Computed values

monoclinic FrRbAg₂TeSe in C2/m / hybrid DFT (HSE06) (remark: doubtful: it includes the strain energy of another functional's geometry) / mixing energy relative to FrRbAg₂Te₂ and FrRbAg₂Se₂ in the P3̄m1 structure 5.990 meV atom⁻¹